DFT results

crystal; case; functional; remark; quadrupole coupling C_Q of ¹⁷O [MHz]; field-gradient asymmetry η
InGaZnO₄ quenched into the amorphous state at 3 K ps⁻¹; "O atom (neighbours In at 2.07 Å (which has 5 O), In at 2.11 Å (5 O), In at 2.15 Å (6 O); 2.51 Å from the defect) at an O vacancy holding one H (charge -1; as H on metal; the missing O was bonded to 1 In, 1 Ga and 2 Zn; nearest metals Ga at 1.7 Å, Zn at 1.9 Å, In at 2.4 Å, Zn at 2.5 Å and Ga at 3.5 Å)"; HSE06 on r2SCAN geometries; "such values missed their lab check; a learned potential made the glass; it may ionize in a larger cell; metals trap two of the electrons, and in HSE06 such forms are almost never as stable as charge +1"; 6.46; 0.19